At the DFT-PBEsol level, a single Mo adatom on Cu(100) with 0.25 ML Cr substituted into the top layer (remark: functionals disagree on its spin; the added element's arrangement is assumed) shows a shortest distance to an Cu atom at the transition state of the lowest-barrier hop of 2.35 angstrom, an adatom z coordinate at the saddle point of the easiest hop, with the clean surface's topmost atom at z = 0 of 1.41 angstrom, a Bader charge at the saddle point of the lowest-barrier hop of 0.04 e and a Hirshfeld spin moment (absolute value) of the diffusing adatom at the top of the lowest hopping barrier of 2.04 μB.